First-principles data

Within DFT (r2SCAN), RbNaAg2Se2Te4 [C2] (remark: doubtful: the cell and its end members may not have kept one structure) is found to have an enthalpy of mixing ΔH_mix from the C2/c end members RbAgSeTe2 and NaAgSeTe2 of 8.777 meV atom⁻¹. CaRuPb2O6 [R-3, rhombohedral] was studied in DFT (r2SCAN) (remark: without LO-TO splitting), where its ω_max(Γ) equals 690 cm^-1.